Computed values

Calculations on tetragonal RbPbCl3 (No. 107) with r2SCAN+rVV10 yield a ΔEf of -1.66 eV per atom. Calculations on a L10 NiPd(201) slab (No. 123) with r2SCAN yield a specific surface energy of 1.76 J/m^2. With r2SCANh, we obtain for monoclinic Na2ZrS3 (No. 12) a theoretical minimum vertical gap between the valence and conduction bands of 2.90 eV and a crystal density of 3.08 g/cc. With r2SCAN, we obtain for trigonal BaAg3P (No. 156) a magnetic moment of 0.00 μB per atom. With r2SCAN, we obtain for monoclinic Fe7As16 (No. 12) a ΔEf of -0.05 eV per atom. Calculations on monoclinic Al2TiTe5 (No. 11) with r2SCAN+rVV10 yield a ΔEf of -0.60 eV per atom. With r2SCAN, we obtain for hexagonal FeF3 (No. 191) a noncollinear (NCL) energy gain ΔE vs. the lowest collinear (CL) state of 11.6 meV per magnetic atom, a stabilisation energy of non-collinear magnetic order at fixed crystal structure of 12.8 meV per magnetic atom, an E(lowest coplanar or collinear) − E(noncoplanar) of 0.0 meV per magnetic atom, an energy gain ΔE of the lowest spin order identified, collinear or noncollinear, vs. the candidate's own order of 11.6 meV per magnetic atom, a relative spin angle θ for the closest neighbors that are not collinear of 120 ° and a net magnetization per magnetic atom after relaxation of the spin directions of 0.00 Bohr magnetons. With r2SCAN, we obtain for tetragonal NbWMn6 (No. 129) a largest atomic magnetic moment of 3.90 Bohr magnetons, a magnetic polarization J of 0.00 T and a magnitude of the spin polarization at the Fermi level of 0.00 %. With r2SCAN, we obtain for tetragonal LaF (No. 129) a magnetic moment of 0.00 μB per atom. With r2SCAN, we obtain for a rhombohedral Ca5Ni9(10-17) slab (No. 160) a specific surface energy of 1.10 J/m^2. With r2SCAN+U+rVV10, we obtain for monoclinic CsLiCo2Si4O10F2 (No. 12) a shear modulus of 46 GPa and a Young's modulus of elasticity of 113 GPa. With spin-polarised G0W0@r2SCAN, we obtain for Cu2Mg3O5 (C2/m) (start: r²SCAN) a r²SCAN-based G₀W₀ offset of the lowest unoccupied d level above the conduction band edge of 0.00 eV.